Computed values

DFT-PBEsol run on Cd2SSe in P3m1 finished: computed widest band gap in the vicinity of the Fermi level = 0.583 eV, computed HOMO-LUMO energy gap ΔEHL = 0.583 eV
PET-OMat-S (machine-learned potential) run on MoWSe2Te2 in P3m1, neutral Se-on-W antisite, 24-atom supercell, referenced to the pure elements (remark: doubtful: it includes the strain energy of another functional's geometry) finished: ΔEf = 3.2 eV
DFT-PBE run on PtPdSi in P-62m, (10-10) surface, 22.4 Å film finished: surface energy σ = 1.5 J/m^2
DFT (r2SCAN) run on Ni3Ti-type Pd3Hf, (0001) facet, 7.0 Å thick layer (remark: doubtful: it includes the strain energy of another functional's geometry) finished: surface energy σ = 1.8 J/m^2
r²SCAN+rVV10 run on SnHfS2Te2 in P3m1, at a (0001) biaxial strain of -0.5% finished: average DOS within approximately ±0.4 eV of the Fermi level = 0.247 states/eV per atom
DFT-PBE run on TiLiKN2 in P-4m2 finished: cell parameter a = 3.557 Å, unit-cell parameter c = 6.119 Å, crystal density = 2.614 g cm⁻³, mean nearest-neighbour (NN) spacing = 2.146 Å, Ti–neighbour distance averaged over the 4 closest atoms = 1.975 Å
DFT (LDA) run on CsI in Fm-3m, (001) facet, 3.8 Å thick layer finished: VBM depth below vacuum = 5.2 eV; vs experiment: CsI (Pm-3m): ionisation energy 6.45 eV (photoelectric threshold)
revPBE+D3(BJ) run on BiSbSeTe2 in R3m, two-dimensional crystal, number of layers: 2 (remark: doubtful) finished: VBM depth below vacuum = 4.7 eV